the reaction Ru(C6H6)(chd)* + O* → Ru(cyclo[CH2CHCHCHCHCH])(C6H6)* + OH* on Ru(0001), chd: 1,3-cyclohexadiene | optB88-vdW//rev-vdW-DF2 (remark: the same calculation in rev-vdW-DF2 missed its lab check) | activation barrier with respect to the separately adsorbed reactants: 1.93 eV
*CH2CHCCH + *O → *CHCHCCH + *OH on Mo(110) | optB88-vdW//rev-vdW-DF2 (remark: the same calculation in rev-vdW-DF2 missed its lab check) | activation barrier with respect to the separately adsorbed reactants: 1.47 eV